Computed values

tetragonal Zr4Ta3TiGe4 (#121) by MS-B86bl → formation energy -0.72 eV atom⁻¹
tetragonal Sc2PtO2 (#139) by GGA-PBEsol → formation energy -2.53 eV atom⁻¹
LaInSi (Pmmm) by r2SCAN+D3(BJ) (remark: doubtful: it includes the strain energy of another functional's geometry) → formation energy -0.63 eV atom⁻¹
monoclinic Fr2Na3Cl5 (#12) by optB86b-vdW (remark: doubtful: it includes the strain energy of another functional's geometry) → formation energy -2.01 eV atom⁻¹
rhombohedral barium zirconium sulfide (#167) by r2SCAN+D3(BJ)-ATM → formation energy -2.22 eV atom⁻¹
Heusler YCu2In (#225) by DFT-LDA → formation energy -0.36 eV atom⁻¹
tetragonal Hf4RhAu (#123) by r²SCAN → formation energy -0.55 eV atom⁻¹
orthorhombic PbCd2S3 (#44) by DFT-LDA (remark: doubtful: it includes the strain energy of another functional's geometry) → formation energy -0.52 eV atom⁻¹
monoclinic FrK2I2Cl (#8) by GGA-PBEsol → formation energy -1.71 eV atom⁻¹
hexagonal Pt2Si3 (#194) by rev-vdW-DF2 → formation energy -0.48 eV atom⁻¹
CdCN2 (R-3m) by vdW-DF → formation energy -0.13 eV atom⁻¹
orthorhombic W2Cu (#69) by GGA-PBEsol → formation energy 0.27 eV atom⁻¹
Ti3PtCo2 (P4/mmm) by BLYP (remark: doubtful: it includes the strain energy of another functional's geometry) → formation energy -0.52 eV atom⁻¹
ThTeF2 (Pmmn) by r²SCAN → formation energy -3.29 eV atom⁻¹
Ge2SnS4 (C2/m) by HSE (remark: doubtful: it relaxed to a cell whose proportions differ from the given one's by over 8%) → formation energy -0.24 eV atom⁻¹
orthorhombic Y2ZnAl (#44) by vdW-DF3-opt1 → formation energy -0.36 eV atom⁻¹
Zn2Cd3S2Te3 (Imm2) by DFT-LDA → formation energy -0.50 eV atom⁻¹
monoclinic In2BiSbSe4 (#10) by r2SCAN+SOC → formation energy -0.35 eV atom⁻¹
orthorhombic V2Nb2CN3 (#38) by GGA-PBEsol → formation energy -1.02 eV atom⁻¹
LaScP (I4/mmm) by PET-OMAD-S (machine-learned potential) → formation energy -1.06 eV atom⁻¹
rhombohedral GaGeSi6 (#146) by PET-OMat-S (machine-learned potential) → formation energy 0.18 eV atom⁻¹
rhombohedral Al5As3Sb2 (#160) by AM05 (remark: doubtful: it includes the strain energy of another functional's geometry) → formation energy -0.23 eV atom⁻¹
monoclinic BaSr4O5 (#12) by r²SCAN → formation energy -2.92 eV atom⁻¹
CSi3 (Pmmn) by r²SCAN → formation energy 0.13 eV atom⁻¹